Simulation summary

At the MACE-MPA-0 (machine-learned potential) level, InNiPtY (P6₃mc, #186) shows a B0 of 105 GPa.
At the PET-OMat-S (machine-learned potential) level, U₂AsPS₂ (P4/nmm, #129) (1:1 superlattice) shows a B0 of 93 GPa.